Simulation summary

Li$_{3}$SSe$_{3}$Ta (R3m)
functional: SG4
remark: doubtful: it includes the strain energy of another functional's geometry
formation energy per atom: -0.97 eV atom⁻¹

NbNi$_{2}$Si$_{2}$ (I4/mmm)
functional: PBEsol
formation energy per atom: -0.66 eV atom⁻¹

Y2ZnAl (P4/mmm)
functional: LDA
formation energy per atom: -0.42 eV atom⁻¹

Pt3Cd2Cu (P-3m1)
functional: OFR2
formation energy per atom: -0.15 eV atom⁻¹

CSi$_{5}$ (Imm2)
functional: revTPSS
remark: doubtful: it includes the strain energy of another functional's geometry
formation energy per atom: 0.09 eV atom⁻¹

Al$_{2}$Na$_{2}$OSe$_{3}$ (C2)
functional: r²SCAN
formation energy per atom: -1.59 eV atom⁻¹

Al3BN2Sb2 (Cm)
functional: rSCAN
remark: doubtful: it includes the strain energy of another functional's geometry
formation energy per atom: -0.32 eV atom⁻¹

CMoTi (R$\bar{3}$m)
functional: AM05
remark: doubtful: it includes the strain energy of another functional's geometry
formation energy per atom: -0.46 eV atom⁻¹

TaRu4Al3 (P4/mmm)
functional: LDA
remark: doubtful: it includes the strain energy of another functional's geometry
formation energy per atom: -0.67 eV atom⁻¹

LaCoSn5 (P4/mmm)
functional: PBEsol
formation energy per atom: -0.38 eV atom⁻¹

CPb$_{5}$SiSn (I$\bar{4}$)
functional: r²SCAN+SOC
remark: doubtful: it includes the strain energy of another functional's geometry
formation energy per atom: 0.60 eV atom⁻¹

C$_{2}$NVZr$_{2}$ (I4/mmm)
functional: MACE-MPA-0 (machine-learned potential)
formation energy per atom: -0.84 eV atom⁻¹

AuIn$_{2}$Sc$_{3}$ (P4/mmm)
functional: r²SCAN
formation energy per atom: -0.65 eV atom⁻¹

ordered Mg$_{0.5}$Hg$_{0.5}$F$_{2}$ (P4/mmm)
functional: LDA
formation energy per atom: -2.57 eV atom⁻¹

Al$_{2}$VZn (I$\bar{4}$m2)
functional: r²SCAN
formation energy per atom: -0.21 eV atom⁻¹

HfV2AlIn3 (Fmm2)
functional: LDA
remark: doubtful: it includes the strain energy of another functional's geometry
formation energy per atom: 0.01 eV atom⁻¹

Cd$_{3}$SSe$_{2}$ (Immm)
functional: PBEsol
formation energy per atom: -0.50 eV atom⁻¹

In3BO3 (P63/m)
functional: PBEsol
formation energy per atom: -1.36 eV atom⁻¹

C$_{2}$La$_{3}$ (P$\bar{3}$m1)
functional: r²SCAN
formation energy per atom: -0.24 eV atom⁻¹

NiAuPb2 (P-3m1)
functional: HSE06
formation energy per atom: 0.00 eV atom⁻¹

BaN$_{3}$V (Cmcm)
functional: LAK
remark: doubtful: it includes the strain energy of another functional's geometry
formation energy per atom: -1.00 eV atom⁻¹

Ru$_{5}$Ta (P$\bar{6}$2m)
functional: rev-vdW-DF2
remark: doubtful: it includes the strain energy of another functional's geometry
formation energy per atom: -0.11 eV atom⁻¹

AgS$_{2}$Sc (P3m1)
functional: HSE06
formation energy per atom: -1.41 eV atom⁻¹

HfIr$_{4}$TiZn$_{2}$ (P4/mmm)
functional: r²SCAN
formation energy per atom: -0.79 eV atom⁻¹